Calculated properties

A neutral Ge vacancy (site 4 of 5) in Ge5Se2Te3 (Cm) (30-atom cell, from the pure elements) was studied in WC (remark: doubtful: it includes the strain energy of another functional's geometry), where its defect formation energy equals 0.86 eV.
Within r2SCAN, a neutral Pd-on-Sc antisite (next to 8 Pd and 6 Sc) in Sc4IrPd3 (P4/mmm) (32-atom cell, from the pure elements) is found to have a defect formation energy of 0.63 eV.
A neutral Pt monovacancy in PtAgCu3 (I4mm) (supercell size: 45 atoms, reference: pure elements) was studied in rev-vdW-DF2 (remark: doubtful: it includes the strain energy of another functional's geometry), where its defect formation energy equals 1.34 eV.
A neutral S antisite on the Ge site in PtGeS2Se (C2/m) (supercell size: 30 atoms, reference: pure elements) was studied in r2SCAN+rVV10, where its defect formation energy equals 3.01 eV.
Within MACE-MPA-0 (machine-learned potential), a neutral Si vacancy (next to 3 Zn) in La2AuZnSi2 (P-6m2) (24-atom cell, from the pure elements) is found to have a defect formation energy of 2.31 eV.
A neutral interstitial N atom in Cu6Zn5Ge (P2/m) (supercell size: 24 atoms, reference: pure elements) was studied in MACE-MPA-0 (machine-learned potential), where its defect formation energy equals 1.74 eV.
Within LDA, a neutral Mg antisite on the In site (next to 12 In) in MgIn7 (Fm-3m) (32-atom simulation cell, Mg-rich chemical potentials) (remark: doubtful: it includes the strain energy of another functional's geometry) is found to have a defect formation energy of -0.30 eV.
Within PBEsol, a neutral P monovacancy (site 1 of 3) in ordered GaP0.75As0.25 (P222_1) (supercell size: 32 atoms, reference: pure elements) is found to have a defect formation energy of 3.23 eV.
Within HSE06, a neutral Na monovacancy in NaMg2AlS4 (I-42m) (supercell size: 64 atoms, reference: pure elements) (remark: doubtful: it includes the strain energy of another functional's geometry) is found to have a defect formation energy of 4.14 eV.
A neutral Rh monovacancy (11-fold site) in ZrRh3Ge2 (P6_3/mmc) (supercell size: 36 atoms, reference: pure elements) was studied in r2SCAN, where its defect formation energy equals 2.29 eV.
A neutral Ru antisite on the Au site in RuAuZn2 (P4/mmm) (supercell size: 32 atoms, reference: pure elements) was studied in PBEsol, where its defect formation energy equals 1.90 eV.
A neutral La monovacancy (site 1 of 3) in La3InO3 (C2/m) (supercell size: 28 atoms, reference: pure elements) was studied in SevenNet-0 (machine-learned potential), where its defect formation energy equals 2.53 eV.
A neutral interstitial H atom in BaZrSiO5 (C2/c) (supercell size: 32 atoms, reference: pure elements) was studied in r2SCAN+rVV10, where its defect formation energy equals 2.44 eV.
A neutral Ti interstitial in TiSn3S6Se2 (P-3m1) (36-atom cell, from the pure elements) was studied in r2SCAN+D3(BJ) (remark: doubtful: it includes the strain energy of another functional's geometry), where its defect formation energy equals -1.40 eV.
A neutral Au monovacancy in TiAu2Sn (P4/mmm) (supercell size: 32 atoms, reference: pure elements) was studied in PET-OMat-S (machine-learned potential), where its defect formation energy equals 0.67 eV.
Within r2SCAN, a neutral P monovacancy in La2RuIrP2O2 (P-4m2) (supercell size: 32 atoms, reference: pure elements) is found to have a defect formation energy of 3.60 eV.